Calculated properties

Compound; Symmetry; measured; Functional; Remark; E_f [eV/atom]
tetragonal GaInNSb; #123; -; DFT (LDA); -; 0.5
monoclinic FeCl2 (iron dichloride); #12; FeCl2 (trigonal, R-3m): formation enthalpy = -342 kJ/mol; PBE+D2; "not the ground state; doubtful: it includes the strain energy of another functional's geometry"; -0.8
CdZnTe2; P-4m2; -; DFT-PBEsol; -; -0.4
GaAlAsSb; R3m; -; DFT (LDA); -; -0.2
monoclinic Mn2Pb3O8; #5; -; PBE+U; -; -1.5
orthorhombic WMoGeSi3; #38; -; PET-OMat-S (machine-learned potential); -; -0.3
orthorhombic Bi3Cu3Sn2; #25; -; DFT-PBE; doubtful: it includes the strain energy of another functional's geometry; 0.2
BaAl2TiO6; R32; -; DFT-PBEsol; -; -2.8